Calculations on rubidium cadmium bromide (RbCdBr3) in Pnma, No. 62 with r2SCAN+rVV10 yield a V/N of 30.8 Å³/atom.

Calculations on the Zr-Ga compound ZrGa2 in Imma, No. 74 with r²SCAN yield a K0 of 119 GPa.

With r²SCAN, we obtain for the (010) surface plane of Si5O4N4 in Pmc2_1, No. 26 a valence band maximum below the vacuum level of 6.88 eV.

Calculations on the hydrogen interstitial in ordered ZnTe0.5Se0.5 in I-42d, No. 122 with the study of a defect in DD-RSH-CAM (with r2SCAN's lattice and size correction) yield a donor level below the CBM (DD-RSH-CAM) of 1.17 eV, an EA − E_VBM of the defect (DD-RSH-CAM) of 1.55 eV, a distance of the deepest charge transition level from the closer band edge, calculated with DD-RSH-CAM of 1.17 eV and a H⁺ interstitial formation energy for EF at the top of the valence band (DD-RSH-CAM, chemical potential set by H2 gas) of 0.84 eV.